Computed values

Formula	Case	Method	Remark	Binding energy to the surface (negative if bound) [eV]
ZrCp2Me2 adsorbed on α-cristobalite SiO2(101) with 4.9 single silanols per nm²	non-dissociative adsorption, θ = 0.61 nm⁻²	HSE06-D3//r²SCAN+rVV10	the same calculation in r2SCAN+rVV10 missed its lab check	-0.94